{"formula": "melt-quenched amorphous In–Se (5 at.% In and 95 at.% Se)", "xc": "r2SCAN+rVV10", "remark": "a learned potential made the glass", "material density [g/cm³]": 4.350, "Young's modulus of elasticity [GPa]": 12.734, "mean coordination": 2.168, "average bond length [Å]": 2.417, "formation energy relative to the pure elements [eV per atom]": 0.022}
{"formula": "melt-quenched amorphous Ge–Si–Te–Se (24 at.% Ge, 26 at.% Si, 26 at.% Te and 24 at.% Se)", "xc": "r2SCAN+rVV10", "remark": "a learned potential made the glass", "material density [g/cm³]": 4.276, "Young's modulus of elasticity [GPa]": 27.075, "mean coordination": 2.983, "average bond length [Å]": 2.477, "formation energy relative to the pure elements [eV per atom]": -0.062}
{"formula": "melt-quenched amorphous Ge–Sb–Se–S (12 at.% Ge, 11 at.% Sb, 51.6 at.% Se and 25.4 at.% S)", "xc": "a learned potential", "mass density ρm [g/cm³]": 3.882, "number density of atoms [atoms/nm³]": 32.933}
{"formula": "melt-quenched amorphous PbO-Bi2O3-SiO2 (22.9 mol% SiO2 and 19.4 mol% Bi2O3, balance PbO)", "xc": "r2SCAN+rVV10", "remark": "a learned potential made the glass; the cells have voids", "material density [g/cm³]": 7.26}
{"formula": "melt-quenched amorphous Ge–Te–S (35 at.% Ge, 15 at.% Te and 50 at.% S)", "xc": "r2SCAN+rVV10", "remark": "a learned potential made the glass", "material density [g/cm³]": 3.52}
{"formula": "amorphous Ge23As18Se41Te18", "xc": "r2SCAN+rVV10", "remark": "a learned potential made the glass", "material density [g/cm³]": 4.63}
{"formula": "melt-quenched amorphous Ga–As–Te–Se (12 at.% Ga, 33 at.% As, 24 at.% Te and 31 at.% Se)", "xc": "r2SCAN+rVV10", "remark": "a learned potential made the glass", "material density [g/cm³]": 4.93}
{"formula": "a-W–Pd–Co (70 at.% W, 18 at.% Pd and 12 at.% Co)", "xc": "r²SCAN", "remark": "a learned potential made the glass; some cells are partly ordered", "material density [g/cm³]": 16.6}
{"formula": "melt-quenched amorphous InZnSnHfOx (In:Zn:Sn:Hf = 38:30:23:9)", "xc": "r2SCAN+rVV10", "remark": "a learned potential made the glass", "material density [g/cm³]": 6.783, "Young's modulus of elasticity [GPa]": 108.160, "average coordination number of the cations": 5.390, "average bond length [Å]": 2.094, "formation energy relative to the pure elements [eV per atom]": -1.923}
{"formula": "melt-quenched amorphous Ga–Si–S (13 at.% Ga, 16 at.% Si and 71 at.% S)", "xc": "a learned potential", "mass density ρm [g/cm³]": 2.138, "number density of atoms [atoms/nm³]": 35.451, "mean coordination number ⟨r⟩": 2.633}
{"formula": "melt-quenched amorphous Si-Al-O-N (cation ratio Si:Al = 76:24, N/(N+O) = 0.05)", "xc": "r2SCAN+rVV10", "remark": "a learned potential made the glass", "material density [g/cm³]": 2.38}
{"formula": "melt-quenched amorphous SiBaMgOx (Si:Ba:Mg = 59:28:13)", "xc": "r2SCAN+rVV10", "remark": "a learned potential made the glass", "material density [g/cm³]": 3.57}